First-principles data

r2SCAN + spin-orbit coupling predicts that electrons in Mg3CdO4 (Pmmm) has a thermopower at 300 K for a doping level of 1e+18 cm⁻³ of -346 μV/K, a thermopower at 300 K for a doping level of 1e+19 cm⁻³ of -162 μV/K and a thermopower at 300 K for a doping level of 1e+20 cm⁻³ of -45 μV/K. r2SCAN + spin-orbit coupling predicts that holes in Sr3Ga3N5 (P-1) has a thermopower at 300 K for a doping level of 1e+18 cm⁻³ of 602 μV/K, a thermopower at 300 K for a doping level of 1e+19 cm⁻³ of 405 μV/K, a thermopower at 300 K for a doping level of 1e+20 cm⁻³ of 218 μV/K and a thermopower at 300 K for a doping level of 1e+21 cm⁻³ of 65 μV/K. r2SCAN + spin-orbit coupling gives holes in magnesium pyrosulfate (No. 2) (remark: The holes are so heavy that they may hop rather than move in bands, which the calculation assumes) a thermopower at 300 K for a doping level of 1e+18 cm⁻³ of 750 μV/K, a thermopower at 300 K for a doping level of 1e+19 cm⁻³ of 551 μV/K, a thermopower at 300 K for a doping level of 1e+20 cm⁻³ of 352 μV/K and a thermopower at 300 K for a doping level of 1e+21 cm⁻³ of 147 μV/K. HSE06 + spin-orbit coupling predicts that holes in Ba2MgSbAs (No. 36) has a thermopower at 300 K for a doping level of 1e+18 cm⁻³ of 436 μV/K, a thermopower at 300 K for a doping level of 1e+19 cm⁻³ of 251 μV/K, a thermopower at 300 K for a doping level of 1e+20 cm⁻³ of 111 μV/K and a thermopower at 300 K for a doping level of 1e+21 cm⁻³ of 27 μV/K.